Simulation summary

crystal	symmetry	case	functional	remark	result	measured
Pb2AlBiO6	P4/mmm, No. 123	-	MACE-MPA-0 (machine-learned potential)	without LO-TO splitting	maximum zone-center phonon frequency (no LO-TO splitting) 698 cm-1	-
Sb3Al4P4As3	R3m, No. 160	-	MACE-MPA-0 (machine-learned potential)	-	Hill shear modulus 16.45 GPa; aggregate Young's modulus Y (VRH) 43.78 GPa; Poisson's ratio (Hill) 0.331; aggregate compressional wave velocity V_P 4.154 km s⁻¹; speed of sound (shear waves, polycrystal) 2.090 km s⁻¹; Debye temperature from elastic wave velocities 235.9 K	-
LaGdB8C4	I4/mmm, No. 139	-	LDA	-	enthalpy of formation 0.03 eV atom⁻¹	-
wurtzite NiO	-	same cell size and shape as ZnO	GGA-PBEsol	-	mean density of states in a window of roughly ±0.2 eV centred on E_F 0.930 states/eV per atom; mean carrier speed at the Fermi energy 1.988 10⁵ m/s; spin polarisation of the electronic states near the Fermi level -67.17 %; largest atomic spin magnetic moment 1.498 Bohr magnetons	unstrained NiO (Fm-3m): ordered moment 1.9 μB (for Ni)
PtZrS4	P-3m1, No. 164	-	PET-OMat-S (machine-learned potential)	doubtful: it includes the strain energy of another functional's geometry	enthalpy of formation -0.94 eV atom⁻¹	-
CaMgPt6O8	Pm-3, No. 200	-	TPSS	-	mean density of states in a window of roughly ±0.4 eV centred on E_F 0.211 states/eV per atom	-
WMoN2	Pmm2, No. 25	uniaxially strained by -0.75% along [100]	LDA	-	mean density of states in a window of roughly ±0.2 eV centred on E_F 0.499 states/eV per atom; mean carrier speed at the Fermi energy 5.735 10⁵ m/s; strain energy 1.075 meV atom⁻¹; uniaxial tensile stress (negative in compression) -4.683 GPa	-
Mg2CdSn5O8	Pm	at 4 GPa	r2SCAN+D3(BJ)	-	volume per atom 15.6 Å³ per atom	-
rutile (TiO2)	-	(110) biaxial strain, ε = +3%	GGA-PBEsol	-	calculated direct band gap 1.774 eV	unstrained TiO2 (rutile, P42/mnm): smallest direct gap 3.2 eV
SnSiO4	Pmn21	-	GLLB-SC	-	calculated electronic band gap 4.28 eV	-
Ga4Sb3P	P-43m, No. 215	(001) biaxial strain, ε = -0.5%	GGA-PBEsol	-	density 5.394 g/cm^3; average nearest-neighbor distance ⟨d_NN⟩ 2.494 Å; shortest P–X distance (X in the first shell) 2.420 Å; largest P–ligand distance in the first coordination shell 2.420 Å; relative change in the (001) interplanar spacing 0.366 %	-
PbCaFeTaO6	F-43m, No. 216	-	RPBE	-	net magnetic moment μ 0.50 μB/atom	-
InGa3Se2S2	P3m1, No. 156	-	PBE+D3(BJ)	-	minimum optical phonon frequency ω_min at the Γ point (imaginary modes negative) 20.01 cm-1	-
rock-salt AgBr	-	(111) biaxial strain, ε = +0.5%	AM05	-	average electron effective mass 0.20 m_0	unstrained AgBr (Fm-3m): electron mass 0.289 m_e (polaron mass, low temperature, cyclotron resonance)
Nb2Ti6Si7Ge	Pmmm	-	GGA-PBEsol	-	enthalpy of formation -0.54 eV atom⁻¹	-
LiPtCrF6	P-31c, No. 163	-	PBE+U	-	enthalpy of formation -2.37 eV atom⁻¹	-
cubic SrTiO3	-	-	GGA-PBEsol	doubtful	harmonic mean of the directional hole effective masses 1.114 m_0	-
BeGeAs2	R3m	-	LDA	doubtful	minimum optical phonon frequency ω_min at the Γ point (imaginary modes negative) 74.22 cm-1	-
TaNbVN3	P-6, No. 174	(11-20) biaxial strain, ε = +2%	GGA-PBEsol	-	unit-cell edge length a 5.144 Å; unit-cell parameter c 2.869 Å; density 9.426 g/cm^3; average nearest-neighbor distance ⟨d_NN⟩ 2.047 Å; shortest V–X distance (X in the first shell) 2.080 Å; largest V–ligand distance in the first coordination shell 2.106 Å	-
Eu2Ni12As4P3	P-6, No. 174	-	PBE+U	-	net magnetic moment μ 0.00 μB/atom	-
SiO2	P6_222, No. 180	under an applied pressure of 4 GPa	GGA-PBEsol	-	average electron effective mass 0.53 m_0	SiO2 (amorphous): electron mass 0.5 m_e (film, tunnelling effective mass, thermally grown thin oxide, Fowler-Nordheim tunnelling)
Rh2NiCu	Cm, No. 8	uniaxially strained by +0.75% along [100]	optB88-vdW	-	mean density of states in a window of roughly ±0.2 eV centred on E_F 1.429 states/eV per atom; mean carrier speed at the Fermi energy 2.123 10⁵ m/s	-
Cd2STe	P3m1, No. 156	-	GGA-PBEsol	doubtful	Hill shear modulus 13.04 GPa; aggregate Young's modulus Y (VRH) 35.91 GPa; stiffness matrix element C11 65.88 GPa; stiffness matrix element C12 42.24 GPa; stiffness matrix element C13 35.16 GPa; stiffness matrix element C33 79.10 GPa	-
TaNbC2	P3m1	-	GGA-PBE	-	volume per atom 13.2 Å³ per atom	-